MACE-MPA-0 (machine-learned potential) predicts that BaGaAlSe₄ (P4/nbm, #125) (+1.5% biaxial strain in the (001) plane) has a strain-induced change in total energy of 2.044 meV/atom and an average in-plane stress (tensile positive) of 0.695 GPa.